optB88-vdW run on Ti5Cu6Al (space group Immm, orthorhombic) (remark: doubtful: it includes the strain energy of another functional's geometry) finished: formation energy = -0.12 eV/atom
PBE+U run on CuNiV2O7 (space group C2, monoclinic) finished: formation energy = -1.89 eV/atom
TPSS run on ScHfTaO6 (space group P-31c, trigonal) finished: formation energy = -3.24 eV/atom
hybrid DFT (HSE06) run on TaNb6VC4 (space group P3m1, trigonal) finished: formation energy = -0.66 eV/atom
hybrid DFT (HSE06) run on Sr3Ru2Se7 (space group I4/mmm, tetragonal) (remark: doubtful: it includes the strain energy of another functional's geometry) finished: formation energy = -0.97 eV/atom
RPA@r2SCAN run on V6GaFe (space group Pm-3, cubic) finished: formation energy = -0.18 eV/atom
PET-OMat-S (machine-learned potential) run on Ta4SiC2P (space group P-6m2) finished: formation energy = -0.64 eV/atom
DFT (r2SCAN) run on VAg2 (space group Cmcm, orthorhombic) (remark: doubtful: it includes the strain energy of another functional's geometry) finished: formation energy = 0.29 eV/atom
PET-MAD-S 1.6 (machine-learned potential) run on Tl2Te5 (space group C2/m) finished: formation energy = -0.19 eV/atom
DFT (r2SCAN) run on SrAu4Sn (space group F-43m, cubic) finished: formation energy = -0.41 eV/atom
PBEsol+D3(BJ) run on NaCdF3 (space group Pm-3m, cubic) finished: formation energy = -2.20 eV/atom
DFT (LDA) run on Sr3TiAl2O9 (space group P-3m1) (remark: doubtful: it includes the strain energy of another functional's geometry) finished: formation energy = -3.22 eV/atom
PET-MAD-S 1.6 (machine-learned potential) run on InBN2 (space group P3m1) finished: formation energy = 0.04 eV/atom
SCAN run on SrCaPt6In4 (space group P6/mmm, hexagonal) (remark: doubtful: it includes the strain energy of another functional's geometry) finished: formation energy = -0.76 eV/atom
r2SCAN+rVV10 run on TaNiSi2 (space group Cmcm, orthorhombic) finished: formation energy = -0.32 eV/atom
SCAN+rVV10 run on BaCrF6 (space group Fm-3m, cubic) finished: formation energy = -3.26 eV/atom
OFR2 run on CaCu2In (space group R-3m) finished: formation energy = -0.19 eV/atom
DFT (LDA) run on Ba2Sc2O5 (space group C2/m, monoclinic) (remark: doubtful: it includes the strain energy of another functional's geometry) finished: formation energy = -3.65 eV/atom
DFT-PBEsol run on RuCu4Ni4 (space group I4/mmm, tetragonal) finished: formation energy = 0.14 eV/atom
r2SCAN+rVV10 run on Mn2IrRh2PtAl2 (space group I-4, tetragonal) finished: formation energy = -0.86 eV/atom
MACE-MPA-0 (machine-learned potential) run on Fe4PtAl5 (space group P4/mmm) finished: formation energy = -0.47 eV/atom
PET-OMat-S (machine-learned potential) run on B2 YP finished: formation energy = -1.09 eV/atom [observed: YP (NaCl type, Fm-3m): formation enthalpy -73.7 kcal/mol, or -1.6 eV/atom]
SCAN run on Sn3Se2Te (space group Cmc2_1, orthorhombic) (remark: doubtful: it includes the strain energy of another functional's geometry) finished: formation energy = -0.23 eV/atom
r2SCAN+rVV10 run on TiMo2TaTe8 (space group Pmm2, orthorhombic) finished: formation energy = -0.40 eV/atom